Simulation summary

an α-PbO$_2$-type TiO$_2$ supercell (8 formula units) containing 1 Sb_Ti and 1 N_O substitutional defects (lowest-energy config. found, stress σ = 0) was studied in DFT-LDA (remark: the same calculation in r2SCAN+rVV10 missed its lab check; these methods wrongly put other TiO2 phases below rutile; the α-PbO2-type cell's phonons weren't tested), where its energy with the rutile phase taken as zero equals -21.7 meV per formula unit.